unmodified nickel (111), ordered monolayer of the carboxylic acid C12H24O2 (R-COOH → RCOO* + ½ H2, R = undecyl), grafting density 5.5 molecules/nm², 2 per simulation cell / optB88-vdW on rev-vdW-DF2 geometries (remark: this kind of calculation missed its lab check; such changes were mostly too negative; noisy by about 0.05 eV) / work-function modification Δϕ due to the coating: -1.44 eV
4H-SiC(0001), with one OH on each top Si atom, ordered monolayer of the silanetriol C6H7F9O3Si (O-H* + R-Si(OH)3 → O-Si(OH)2R* + H2O, R = 1H,1H,2H,2H-perfluorohexyl), 2.44 molecules per nm², 1 per cell / r2SCAN+rVV10 on rev-vdW-DF2 geometries (remark: this kind of calculation missed its lab check; on the hexagonally stacked one of this polytype's two terraces; such changes were mostly too negative; the silanes aren't cross-linked; the uncoated slab has two close forms, which differ in work function) / ΔWF upon coating (vacuum-level offset, band bending not included): 1.70 eV
(-111) face of bare monoclinic HfO2, ordered monolayer of the carboxylic acid C7HF5O2 (R-COOH → RCOO* + H*, R = pentafluorophenyl, H* on a surface anion), grafting density 2.29 molecules/nm², 1 per simulation cell / rev-vdW-DF2 (remark: this kind of calculation missed its lab check; such changes were mostly too negative) / ΔWF upon coating (vacuum-level offset, band bending not included): -0.58 eV
unmodified platinum (111), ordered monolayer of the phosphonic acid C4H11O3P (R-PO(OH)2 → RPO3* + H2, R = butyl), grafting density 5 molecules/nm², 1 per simulation cell / optB88-vdW on rev-vdW-DF2 geometries (remark: this kind of calculation missed its lab check; such changes were mostly too negative; noisy by about 0.05 eV) / work-function modification Δϕ due to the coating: -1.70 eV